Calculations on a Ga atom (bonded to 4 O; 2.99 Å from the defect) at interstitial H (charge +1; as a hydroxyl; nearest metals Ga at 2.3 Å, Ga at 2.4 Å, In at 2.8 Å, Ga at 3.0 Å and Ga at 3.0 Å) in amorphous In-Ga-O with In:Ga = 1:2 with r2SCAN meta-GGA (remark: not checked against measurements; a learned potential made the glass; without the cell's charged background, about 0.2 eV higher per unit of positive charge; with the core hole its sign may differ) yield a Ga 1s binding energy shift in the initial-state approximation, relative to the Ga mean in the pristine film of 0.21 eV and an initial-state gallium 1s core-electron binding energy minus that of the same atom without the defect of 0.05 eV.
With r2SCAN meta-GGA, we obtain for a Ga atom (bonded to 4 O; to 5 O without the defect; 2.39 Å from the defect) at an O vacancy holding one H (charge -1; as H on metal; the missing O was bonded to 2 In, 1 Ga and 1 Zn; nearest metals In at 1.8 Å, In at 2.2 Å, Ga at 2.4 Å, Zn at 2.8 Å and Zn at 3.4 Å) in a-In–Ga–Zn–O with cation ratio In:Ga:Zn = 2:1:3 (remark: not checked against measurements; a learned potential made the glass; it may ionize in a larger cell; metals trap two of the electrons, and in HSE06 such forms are almost never as stable as charge +1; includes a lasting rearrangement of the glass; without the cell's charged background, about 0.2 eV higher per unit of positive charge; with the core hole its sign may differ) a Ga 1s binding energy shift in the initial-state approximation, relative to the Ga mean in the pristine film of 0.05 eV and an initial-state gallium 1s core-electron binding energy minus that of the same atom without the defect of 0.21 eV.